ferroelectric LiO$_3$Ta / HSE06 hybrid DFT / computed least direct gap 5.43 eV [observed: smallest direct gap = 4.9 eV (298 K)]
TiP-type ZrAs (P63/mmc) / phonons alone in r2SCAN, at 300 K / mean free path of electrons at 300 K in r2SCAN, with any correction for spin-orbit coupling 7.7 nm / phonon-limited resistivity at 300 K in r2SCAN, with any correction for spin-orbit coupling 36.96 μΩ cm